compound; case; functional; remark; pseudocubic lattice parameter, shortest axis [Å]; pseudocubic lattice parameter bpc, with apc ≤ bpc ≤ cpc [Å]; longest pseudocubic lattice parameter [Å]
tetragonal P42/nmc Hf0.5Zr0.5O2 with Mg and Ta substituting 3.12% and 6.25% of the cations, respectively; fully relaxed, single Zr15Hf14Ta2MgO64 SQS; r²SCAN+rVV10; "not checked against measurements; the tetragonal cell is distorted, and is tetragonal only on average; the atoms moved further after the cell was relaxed, which leaves some stress"; 5.056; 5.059; 5.194